## NaSO4(001) slab (#2), 5.8 Å thick layer
SOGGA results
remark: doubtful: it includes the strain energy of another functional's geometry
E_surf: 0.2 J/m2

## TlSe-type KInS2(101) slab, 12.6 Å thick layer
r2SCAN+SOC results
VBM depth below vacuum: 4.9 eV